Calculated properties

the reaction N2H4* → NH2NH* + H* on Rh(111) precovered with 9.9 CO per nm² (1.01 nm² cell) was studied in rev-vdW-DF2, where its N-H bond length in the transition state (breaking bond) equals 1.56 Å, its modulus of the imaginary harmonic frequency of the transition structure on a rigid slab equals 1140 cm^-1, its net QTAIM charge on the adsorbate in the transition state equals 0.17 e and its zero-point energy contribution to the forward activation barrier equals -0.28 eV.

gaseous Mo(CO)4(SMe2) (name: tetracarbonyl(dimethyl sulfide)molybdenum) was studied in G0W0@ωB97X-D3(BJ)//ωB97X-D3(BJ) (remark: not checked against measurements), where its IE of occupied level 13, numbered from the top with degenerate levels merged equals 15.3 eV, its IE of occupied level 14, numbered from the top with degenerate levels merged equals 15.3 eV, its IE of occupied level 15, numbered from the top with degenerate levels merged equals 15.7 eV, its IE of occupied level 16, numbered from the top with degenerate levels merged equals 16.2 eV, its IE of occupied level 17, numbered from the top with degenerate levels merged equals 16.3 eV and its IE of occupied level 18, numbered from the top with degenerate levels merged equals 17.7 eV.

thermal atomic layer deposition of W on W(110) from WCl5 and B2H6, with WCl5 dosed first (doses: 10 Pa for 2 s then 100 Pa for 10 s, with 5 s purges) was studied in a mean-field microkinetic model on r²SCAN+rVV10//rev-vdW-DF2 (worse than guessing on published processes) (remark: this model missed its lab check; no growth of W; that may be false, as this functional puts deposition too far uphill), where its net W atom uptake per ALD cycle at 200 °C equals 0.00 atoms/nm².

Within DFT-HSE06, Sc on the Hf site paired with N on the O site in ZrHfO4 [Pc] (polar orthorhombic phase, Hf and Zr in alternate (001) planes, charge +3, spin 1/2, on the O site with 2 Hf and 1 Zr at a mean 2.11 Å, about C1 symmetry, nucleus: Sc with 6 O at 1.96 to 2.25 Å and 1 N at 2.29 Å, part of the defect, 2.29 Å from the atom with the most spin) (remark: transition-metal guests' couplings missed their lab check) is found to have a ⁴⁵Sc isotropic hfc constant of -17.8 MHz and an anisotropic hyperfine constant b of ⁴⁵Sc (A∥ = a + 2b) of 3.26 MHz.